Sc2BiO4Cl (space group P4/mmm), neutral Li interstitial, 32-atom cell by DFT-PBEsol (remark: doubtful) => net spin magnetization integrated over the cell 0.234 μB, maximum spin magnetic moment on a single atom 0.016 μB
InGaAl4N6 (space group P3m1), neutral nitrogen vacancy (site 6 of 6), 36-atom cell by DFT-r2SCAN (remark: doubtful: the moment doesn't fit the electron count, so bands are partly filled on this k-mesh) => net spin magnetization integrated over the cell 0.874 μB, maximum spin magnetic moment on a single atom 0.054 μB
ilmenite-type magnesium titanium trioxide, nitrogen at the oxygen position, 16.7% N by DFT-PBE => net spin magnetization integrated over the cell 1 μB, maximum spin magnetic moment on a single atom 0.872 μB
RbAlSiO4 (space group P63), neutral silicon vacancy, 42-atom cell by DFT-PBE => net spin magnetization integrated over the cell 4 μB, maximum spin magnetic moment on a single atom 0.712 μB
6H-perovskite LiBa3Ru2O9, molybdenum at the ruthenium position, 1 in 4 by revPBE (remark: not the ground state) => net spin magnetization integrated over the cell 5.825 μB, maximum spin magnetic moment on a single atom 1.581 μB
icosahedral boron arsenide (B6As), selenium at the arsenic position, 1 in 4 by HSEsol (remark: doubtful) => net spin magnetization integrated over the cell 0.000 μB, maximum spin magnetic moment on a single atom 0.000 μB
SrCu2O2 (space group Fddd), lutetium at the strontium position, 1 in 6 by DFT-PBE (remark: doubtful) => net spin magnetization integrated over the cell 0.231 μB, maximum spin magnetic moment on a single atom 0.008 μB
B1 lead monotelluride, aluminum at the lead position, 1 in 16 by DFT (LDA) (remark: doubtful: the moment doesn't fit the electron count, so bands are partly filled on this k-mesh) => net spin magnetization integrated over the cell 0.719 μB, maximum spin magnetic moment on a single atom 0.213 μB
WMoSTe3 (space group P3m1), neutral tellurium vacancy (site 3 of 3), 24-atom cell by DFT-PBE (remark: doubtful) => net spin magnetization integrated over the cell 0.393 μB, maximum spin magnetic moment on a single atom 0.168 μB
trinickel tellurate (Ni3TeO6) (space group R3), vanadium at the tellurium position, 1 in 4 by DFT-r2SCAN (remark: not the ground state) => net spin magnetization integrated over the cell 23 μB, maximum spin magnetic moment on a single atom 1.646 μB
cubic perovskite strontium titanium trioxide, gallium at the titanium position, 1 in 8 by HSEsol (remark: doubtful) => net spin magnetization integrated over the cell 0.500 μB, maximum spin magnetic moment on a single atom 0.069 μB
Mo4S7Se (space group P3m1), As substituting for S (site 3 of 7), 14.3% As by PBE+D3(BJ) (remark: doubtful) => net spin magnetization integrated over the cell 0.149 μB, maximum spin magnetic moment on a single atom 0.077 μB
GeS2 (space group Ibam), In substituting for Ge, under -2.4% of biaxial strain in the (001) plane, 1 in 12 by DFT-r2SCAN => net spin magnetization integrated over the cell 0.919 μB, maximum spin magnetic moment on a single atom 0.090 μB
In3P2Sb (space group P3m1), tin at the antimony position, 1 in 4 by DFT (LDA) (remark: doubtful: the moment doesn't fit the electron count, so bands are partly filled on this k-mesh) => net spin magnetization integrated over the cell 0.665 μB, maximum spin magnetic moment on a single atom 0.208 μB
Sc4GaN5 (space group R-3m), neutral gallium vacancy, 40-atom cell by DFT-r2SCAN (remark: doubtful: the moment doesn't fit the electron count, so bands are partly filled on this k-mesh) => net spin magnetization integrated over the cell 1.845 μB, maximum spin magnetic moment on a single atom 0.200 μB
InAlO3 (space group R32), tin at the indium position, 25% Sn by DFT-r2SCAN (remark: doubtful: the k-mesh, or the interpolation on it, may be too coarse) => net spin magnetization integrated over the cell 0.125 μB, maximum spin magnetic moment on a single atom 0.048 μB
Mg2Zn4S3Se3 (space group P3m1), gallium at the zinc position (site 2 of 4), 1 in 12 by PBEsol0 (remark: doubtful) => net spin magnetization integrated over the cell 0.500 μB, maximum spin magnetic moment on a single atom 0.164 μB
Sc3InN4 (space group Pmmm), neutral In vacancy, 32-atom cell by DFT-r2SCAN (remark: doubtful: the moment doesn't fit the electron count, so bands are partly filled on this k-mesh) => net spin magnetization integrated over the cell 2.464 μB, maximum spin magnetic moment on a single atom 0.254 μB
Ga6PAs2Sb3 (space group Pm), neutral phosphorus interstitial, 24-atom cell by RPBE (remark: doubtful) => net spin magnetization integrated over the cell 0.133 μB, maximum spin magnetic moment on a single atom 0.059 μB
GeTe, Sb substituting for Ge in a sheet, 25% Sb by DFT (LDA) (remark: doubtful) => net spin magnetization integrated over the cell 0.161 μB, maximum spin magnetic moment on a single atom 0.042 μB
wurtzite zinc monoselenide, arsenic at the selenium position, under +2% of biaxial strain in the (0001) plane, 1 in 18 by DFT-PBEsol (remark: doubtful) => net spin magnetization integrated over the cell 0.208 μB, maximum spin magnetic moment on a single atom 0.034 μB
zinc-blende silver monoiodide, manganese at the silver position, 1 in 16 by DFT-PBE (remark: doubtful: the moment doesn't fit the electron count, so bands are partly filled on this k-mesh) => net spin magnetization integrated over the cell 4.25 μB, maximum spin magnetic moment on a single atom 3.841 μB
alpha-CdSO4 (space group Pmn21), P substituting for O (site 3 of 3), 1 in 16 by PBE+D3 => net spin magnetization integrated over the cell 1 μB, maximum spin magnetic moment on a single atom 0.393 μB
FeAlO3 (space group R32), manganese at the iron position, 1 in 8 by AM05+U => net spin magnetization integrated over the cell 0.999 μB, maximum spin magnetic moment on a single atom 4.236 μB